Calculated properties

Within r2SCAN+SOC, Ba4Pt2AuZn (P-6m2) (+2.4% biaxial strain in the (11-20) plane, other dimensions held) is found to have a calculated electronic band gap of 0.00 eV.
Within vdW-DF3-opt2, Ti4InGaC2 (#166) (cell parameters taken from Hf4InGaC2) is found to have a calculated electronic band gap of 0.00 eV.
Fe6GaAl (#123) was studied in HSE12s, where its calculated electronic band gap equals 0.00 eV.
Within HSE06+D3, C20H20S2 (P-1) is found to have a calculated electronic band gap of 3.55 eV.
ScTaPt4Ga2 (#187) was studied in HSE12s+SOC, where its calculated electronic band gap equals 0.00 eV.
rock-salt HgSe (Fm-3m) (at 4.5 GPa) was studied in HSE06, where its calculated electronic band gap equals 0.00 eV. Experimentally, HgSe (F-43m) at ambient pressure has a band gap of 0.0 eV (zero-gap material).
Mn3Co4Ga (#123) was studied in WC, where its calculated electronic band gap equals 0.00 eV.
Within LDA, SrYAgSe3 (#63) is found to have a calculated electronic band gap of 1.38 eV.
Mg2Sc6O (#225) (ε_biax = -3.6% in the (001) plane) was studied in HSE06, where its calculated electronic band gap equals 0.00 eV.
HfSi2O6 (#21) (P = 5 GPa) was studied in HSE06@PBE, where its calculated electronic band gap equals 6.79 eV.
Hf6InGaN (#156) was studied in HISS, where its calculated electronic band gap equals 0.00 eV.
In2Al4N3As3 (#156) was studied in r²SCAN, where its calculated electronic band gap equals 0.00 eV.
Au3GaSbBi (#11) (cell parameters taken from Au3InSbBi) was studied in GGA-PBEsol, where its calculated electronic band gap equals 0.00 eV.
AuSbAs (#198) (P = 4 GPa) was studied in PBEsol+SOC, where its calculated electronic band gap equals 0.00 eV.
SrTa2O6 (#12) was studied in HSE06, where its calculated electronic band gap equals 5.75 eV. In the lab, SrTa2O6 (phase not stated) shows a band gap of 4.4 eV (powder).
Within HSE06, Ta5Nb3Mn4In4 (#107) (P = 7.5 GPa) is found to have a calculated electronic band gap of 0.00 eV.
ZrSiC2 (#156) (+1.5% (0001) biaxial strain, out-of-plane dimension fixed) was studied in HSE06@PBE, where its calculated electronic band gap equals 1.08 eV.
BaAgBi (P63/mmc) (+1.5% biaxial strain in the (11-20) plane) was studied in GGA-PBEsol, where its calculated electronic band gap equals 0.00 eV.
Within GW (G0W0 from PBEsol), CsCl-type CoSi (-4.5% (001) biaxial strain, out-of-plane dimension fixed) is found to have a calculated electronic band gap of 0.00 eV.
Within HSE06, Sc4AsTeSeS (#10) (cell parameters taken from Sc4SbTeSeS) is found to have a calculated electronic band gap of 0.00 eV.
Within revM06, Cu2CdHfSe4 (#1) is found to have a calculated electronic band gap of 2.31 eV.
Within MS2, Mg5Sn3 (#123) (cell parameters taken from Cd5Sn3) is found to have a calculated electronic band gap of 0.00 eV.
LaZnGa (#12) was studied in HISS+SOC, where its calculated electronic band gap equals 0.00 eV.
InGaSSe2 (P3m1) (on the lattice of InSbSSe2) was studied in optB88-vdW, where its calculated electronic band gap equals 0.00 eV.
Within HSE06, HgSbP (R3m) is found to have a calculated electronic band gap of 0.00 eV.
HfGe3O8 (#2) (P-1-ordered, unlike-pair fraction 46%) was studied in HSE06, where its calculated electronic band gap equals 4.58 eV.
Within DSH, GaBN2 (#160) is found to have a calculated electronic band gap of 4.70 eV.
Cs2TaOI5 (I4mm) was studied in HSE06, where its calculated electronic band gap equals 2.02 eV.
MgNi2Ga (#131) was studied in GGA-PBEsol, where its calculated electronic band gap equals 0.00 eV.
Co3BSn (#221) (shear strain of +0.75% between the [001] and [110] directions) was studied in v2-sregTM, where its calculated electronic band gap equals 0.00 eV.
SrPb2SnTe3S (Pm) (+1% uniaxial strain along [100]) was studied in B3LYP, where its calculated electronic band gap equals 1.58 eV.
Within HSE06, Sc2AuGa3 (#156) is found to have a calculated electronic band gap of 0.00 eV.